First-principles data

TiS, slab cut parallel to the (10-10) plane, film thickness ~8 Å by HSE06 hybrid DFT → calculated energy band gap 0.00 eV
Ta$_2$Nb$_2$CuAgAl$_{10}$ [#139] by DFT (PBE) → cell length a 5.482 Å, c-axis lattice parameter 17.29 Å
WVO$_4$ [#65], (010) surface plane, slab thickness = 13.5 Å by DFT (PBE) → electron work function 5.46 eV
SrGaGe [P-6m2] by r2SCAN meta-GGA → DOS near E$_F$ (about ±0.4 eV) 0.363 states/eV per atom
Li$_4$Rh$_2$HgSi [#160], indium dopant on a silicon site, on 1 of 4 sublattice sites by MS2 → DOS near E$_F$ (about ±0.4 eV) 0.364 states/eV per atom
CsCl-type LiAg, (110) surface plane, slab thickness = 13.5 Å by DFT (PBE) → electron work function 3.47 eV
ordered Ga$_{0.2}$Al$_{0.8}$As [#44], neutral arsenic monovacancy (next to 3 Al and 1 Ga), 30 atoms/cell by DFT-LDA → average displacement of first-nearest-neighbor atoms away from the defect site -0.294 Å, maximum host-atom displacement 0.472 Å
ordered HfSn$_{0.5}$Ge$_{0.5}$O$_4$ [#6] by MACE-MPA-0+D3(BJ) (machine-learned potential) → V/N 11.2 Å³/atom
In$_2$BAlN$_4$ [#82] by r2SCAN meta-GGA → V/N 11.2 Å³/atom
CoSO [#156], neutral sulfur-on-cobalt antisite, 27 atoms/cell by rev-vdW-DF2 (remark: doubtful) → DOS near E$_F$ (about ±0.4 eV) 0.701 states/eV per atom
GaP by DFT (PBEsol) → polycrystalline longitudinal sound velocity 6.114 km/s, isotropic aggregate V$_S$ 3.574 km/s, Debye temperature from elastic constants 434.1 K; vs measured: longitudinal speed of sound = 6.32 km/s (298 K), transverse speed of sound = 3.75 km/s, Debye temperature = 456 K (zincblende)
Hf$_2$SnS$_6$ [#2] by PET-OMAD-S+D3(BJ) (machine-learned potential) → V/N 20.7 Å³/atom